Calculated properties

1. hexagonal lanthanum oxide (P-3m1, no. 164), fluorine–zirconium defect pair (F(O)–Zr(La)), charge -1, spin 1/2, on the O site with 6 La at a mean 2.73 Å, about C1 symmetry, nucleus: La with 7 O at 2.31 to 2.78 Å, 6.68 Å from the atom with the most spin: DD-PBE0 on HSE06 geometries (remark: the cell is far too small for this state; the isotropic part lacks core polarization) A_iso(¹³⁹La) 19.5 MHz, lanthanum-139 axial hyperfine parameter b (with A∥ = a + 2b) -0.30 MHz
2. gas-phase reaction CoCp2 + C6H5OH → Co(OC6H5)Cp + CpH, second reactant: a molecular model of a phenolic hydroxyl; surface modeled: an oxidised carbon mask, or a resist: ωB97X-D3(BJ) first reactant's reacting Co–C bond length 2.08 angstrom, Mayer bond order of the reacting Co-C bond in the first reactant 2.18, Hirshfeld charge of Co in the first reactant 0.12 e, d(H–O) of the reacting bond in the second reactant 0.96 angstrom, second-reactant Mayer bond order for the H–O bond that undergoes reaction 0.96
3. Zr on Hf's site in amorphous Hf41Si11N48, mean over sites: PBEsol on r²SCAN geometries (remark: not checked against measurements; a learned potential made the glass) E_sub (vs. bulk Zr and bulk Hf) -0.07 eV
4. pristine (111) facet of Ir, ordered monolayer of the phosphonic acid C18H39O3P (R-PO(OH)2 → RPO3H* + ½ H2, R = octadecyl), coverage 4.49 molecules nm⁻², 2 per surface cell: optB88-vdW on rev-vdW-DF2 geometries (remark: not checked against measurements; a thicker slab probably binds a little more strongly; a proton has passed between the heads, so the equation gives their average form) energy change per molecule on reaction of the gas with the uncoated surface (negative if energy is released) -3.33 eV
5. Nb2N (P-31m), F trapped at a vacancy of Nb, F next to 3 Nb and 3 N: r2SCAN meta-GGA (remark: not checked against measurements) E_b of interstitial F to the vacancy (no ZPE, E_b > 0 for attraction) 2.35 eV, E_bind(F_i–vacancy) incl. ZPE (attraction positive) 2.37 eV
6. Zn-O cleavage step in wet etching of In, Ga, Zn or Sn oxide (e.g. IGZO or ITO) with aqueous HCl (cluster model Zn(OH)(H2O)2-OZn(OH)(H2O)2), with 3 extra waters treated explicitly, 1 mol L⁻¹ preassembled etchant, metal first coordinates the incoming group: B3LYP-D4/C-PCM (remark: this method missed its lab check; the metal has fewer neighbors than in many solids, so may react far more easily than its film; the metal may hold too few waters; ωB97M-V's barriers on metals are below measured ones; forms with a further bridge, which can be much lower, were left out) free energy difference at 25 °C between the two points that fix the ωB97M-V barrier (upper minus lower) 42.5 kJ mol⁻¹
7. α-alumina (R-3c, no. 167), carbon–carbon defect pair (C(O)–C(O)), charge -1, spin 1/2, about C1 symmetry, nucleus: O with 4 Al at 1.83 to 2.10 Å, 3.56 Å from the atom with the most spin: HSE06 hybrid DFT principal component of A(¹⁷O) with the smallest absolute value -8.14 MHz, intermediate-magnitude principal value of the ¹⁷O hyperfine tensor -8.30 MHz, oxygen-17 hyperfine interaction tensor eigenvalue farthest from zero -13.9 MHz, core spin-polarisation contribution to A_iso(¹⁷O) 1.27 MHz
8. thermal ALD of NiAl on Al-terminated NiAl(100) from Ni(dmap)2, then Al(CH3CH(CH2)CH3)3, doses: 10 Pa for 2 s then 100 Pa for 10 s, with 5 s purges, dmap: 1-dimethylamino-2-propoxide: a mean-field microkinetic model on r²SCAN+rVV10//rev-vdW-DF2 (worse than guessing on published processes) (remark: this model missed its lab check; growth from the precursor alone may be false; the precursor already loosens a ligand as it lands; the model has no sink for the precursor's carbon, so any that stays limits growth; saturation is unsure, as dense layers rebuild the surface; unlimited, CVD-like growth from an endless supply of gas, with solid C favoured; the co-reactant alone keeps depositing its own metal; the cycles swing, perhaps falsely, and their mean is taken) net per-cycle Al growth at 100 °C 2.2 atoms/nm², net per-cycle Ni growth at 100 °C 2.2 atoms/nm²